SrCuMnTe3 (P21/m) | optPBE-vdW | N(E) within ~0.4 eV of E_F: 0.480 states/eV per atom | near-E_F spin polarization: 68.98 % | highest spin magnetic moment among all atomic sites: 3.912 μ_B
TaNbSi2P2 (P4mm), neutral Ta-site vacancy (VTa), 24-site supercell | mTASK | N(E) within ~0.4 eV of E_F: 0.211 states/eV per atom
Y3PdAuAgIn3 (P3), neutral Y-site vacancy (VY), 27-site supercell | HISS (remark: doubtful) | N(E) within ~0.4 eV of E_F: 0.400 states/eV per atom
Ag2HgSnTe4 (I-42m), neutral Te-site vacancy (VTe), 32-site supercell | optB86b-vdW | calculated E_gap (HOMO-LUMO): 0.030 eV
(110) Mn2Ag2AlS6 surface (C2/m), d_slab = 9.7 Å | HSE06 | net spin moment: 0.64 μB/atom
Nb8Mo (I4/mmm) | r2SCAN+SOC | N(E) within ~0.2 eV of E_F: 1.298 states/eV per atom
La3IrPt2 (C2/m), Ag substituting for Pt (site 2 of 2), 1 in 12 | r2SCAN | N(E) within ~0.4 eV of E_F: 0.605 states/eV per atom
(100) ZrAu2 surface (I4/mmm), d_slab = 3.5 Å | r2SCAN | N(E) within ~0.2 eV of E_F: 0.936 states/eV per atom
trirutile-type MgTa2O6, Ge at the Ta position (GeTa), 1/8 substitution | PBEsol | substitution energy E_sub: 6.39 eV
(001) MnNi5Zn6 surface (Immm), d_slab = 5.6 Å | PBEsol+DMFT | max. long-lived d moment (PM state): 3.149 μ_B | instantaneous d-shell moment (maximum over sites): 3.333 μ_B
Mo3S3Se2Te (P3m1), neutral Mo-site vacancy (VMo) (next to 6 S), 36-atom cell, chemical potentials of the pure elements | rVV10 (remark: doubtful) | formation energy E_f: 5.68 eV
BiSb5Se3Te6 (P3m1), neutral Bi-on-Se antisite (BiSe) (next to 6 Sb), 45-site supercell | r2SCAN+D3(BJ) | average displacement of first-nearest-neighbor atoms away from the defect site: 0.067 Å | maximum atomic displacement in the host lattice: 0.128 Å
CaMnF6 (Fm-3m), Fe at the Mn position (FeMn), 1/4 substitution | PBEsol | total magnetic moment per cell: 13 μ_B | highest spin magnetic moment among all atomic sites: 3.287 μ_B
(100) Na2UO4 surface (Pbam), d_slab = 5.7 Å | HSE06 | surface energy: 0.52 J/m^2
TaW2Mo2Si10 (I4/mmm), Sb at the Si position (SbSi) (next to 1 Mo, 5 Si and 4 W), with 10% antimony | r2SCAN | unit-cell parameter a: 3.261 Å | unit-cell parameter c: 40.29 Å | average nearest-neighbor distance at the 10-coordinate dopant site: 2.837 Å | volume change per atom: 5.058 %
BeP2 (C2/c) | vdW-DF2 (remark: doubtful: it includes the strain energy of another functional's geometry) | E_form: -0.41 eV/atom
LiBi3O4At2 (Amm2) | PET-MAD-S 1.6+D3(BJ) (machine-learned potential) | modulus of rigidity (Hill average): 31.54 GPa | Young's modulus (Voigt–Reuss–Hill average): 77.85 GPa | Voigt-Reuss-Hill Poisson ratio ν_VRH: 0.234 | longitudinal acoustic velocity (polycrystalline average): 3.236 km/s | isotropic aggregate V_S: 1.906 km/s | θ_D from the mean sound velocity: 226.6 K
HfNb2TiO8 (Cmm2) | PBEsol | E_form: -2.92 eV/atom
Ru2PtNiAl4 (P4mm), Mn at the Ru position (MnRu) (14-fold site), 1/8 substitution | r2SCAN | near-E_F spin polarization: -2.39 % | highest spin magnetic moment among all atomic sites: 3.490 μ_B
(100) Rb2SrSn2Se4 surface (C2/m), d_slab = 7.9 Å | PBEsol | surface energy: 0.19 J/m^2
Ti7As2S2 (Imm2), neutral S-site vacancy (VS), 33-atom cell, chemical potentials of the pure elements | r2SCAN+SOC (remark: doubtful: it includes the strain energy of another functional's geometry) | formation energy E_f: 4.73 eV
Mn2AuN (R-3m) | r2SCAN | N(E) within ~0.4 eV of E_F: 0.523 states/eV per atom | near-E_F spin polarization: 15.65 % | highest spin magnetic moment among all atomic sites: 3.591 μ_B
(010) Pd4Ni2Ge2Si surface (Amm2), d_slab = 10.9 Å | PET-OMat-S (machine-learned potential) | surface energy: 1.41 J/m^2
CaZn3Al (I4mm), Ni at the Zn position (NiZn) (4-fold site), 1/15 substitution | AM05 (remark: doubtful: it includes the strain energy of another functional's geometry) | substitution energy E_sub: -0.15 eV